Computed values

| Compound | Space group | System | experiment | Theory | Remark | Result |
|---|---|---|---|---|---|---|
| rhombohedral PbSnSSe | R3m | (0001) in-plane biaxial strain of +2%, no out-of-plane cell relaxation | - | GGA-PBEsol | - | mean distance to the nearest neighbour 2.962 Å; shortest distance from Pb to its first shell of neighbours 2.989 Å; longest distance from Pb to its first shell of neighbours 3.070 Å |
| Ti3C2 MXene | P63/mmc | 8 GPa | - | GGA-PBEsol | - | change in volume -4.720 % |
| phenacite-type Ge3N4 | - | (0001) in-plane biaxial strain of +3%, no out-of-plane cell relaxation | - | GGA-PBEsol | - | mean distance to the nearest neighbour 1.866 Å; shortest distance from N to its first shell of neighbours 1.864 Å; longest distance from N to its first shell of neighbours 1.893 Å |
| rutile (TiO2) | - | under biaxial strain of -3% in the (001) plane | unstrained TiO2 (anatase, I41/amd): electron mass = 1 m_e (single crystal) | GGA-PBE | doubtful | mean electron effective mass 0.88 m_e |
| orthorhombic Al2NAs | Pmn21 | - | - | MACE-MPA-0 (machine-learned potential) | doubtful: it relaxed to a cell whose proportions differ from the given one's by over 8% | lowest optical phonon at the zone centre (negative if imaginary) 107.7 cm⁻¹ |
| tetragonal CuSnO2 | P4mm | - | - | rev-vdW-DF2 | - | lowest optical phonon at the zone centre (negative if imaginary) 150.3 cm⁻¹ |
| orthorhombic CoPbH3 | Cmcm | under biaxial strain of +2.4% in the (010) plane | - | rVV10 | - | lattice constant a 3.380 Å; lattice constant b 13.85 Å; lattice constant c 5.195 Å; density 7.351 g/cm³; mean distance to the nearest neighbour 1.500 Å; longest distance from H to its first shell of neighbours 1.692 Å |
| zinc-blende GaBi | - | - | - | GGA-PBE | - | bulk modulus 36 GPa |
| Nb4WC5 | R-3m | on the lattice of Zr4WC5 | - | GGA-PBEsol | - | density of states within about 0.2 eV of the Fermi level 0.491 states/eV per atom |
| TiSnSSe3 | - | two-dimensional (2D) nanosheet, uniaxial ε = +3% along the shortest lattice translation | - | GGA-PBEsol | - | work function 5.8 eV |
| cubic MgDy4Mn | F-43m | - | - | GGA-PBE | - | volume 27 Å³/atom |
| TiSn3S8 | R-3m | +1% uniaxial strain along [1-100] | - | r²SCAN | - | mean transverse strain -0.227 % |
| rhombohedral In3GaSbP3 | R3m | under biaxial strain of -1.5% in the (0001) plane | - | PET-OMAD-S (machine-learned potential) | - | volume 26 Å³/atom |
| cubic Li2CuSb | F-43m | under biaxial strain of -1% in the (001) plane | - | GGA-PBEsol | - | energy relative to the unstrained cell 0.839 meV/atom; mean in-plane stress, positive in tension -0.760 GPa |
| monoclinic Sc2InAl2N5 | C2/m | - | - | revPBE | - | computed smallest direct gap 1.654 eV |
| KI3 | I4/mmm | - | - | PBE+D3(BJ) | - | mean Fermi velocity 5.832 10⁵ m/s |